First-principles data

r2SCAN run on diffusion of the pair of substitutional As and a vacancy on Si sites along the (211) twin boundary in C11b MoSi2 (remark: not checked against measurements) finished: segregation energy from the same defect in bulk MoSi2 (negative if bound) = -0.86 eV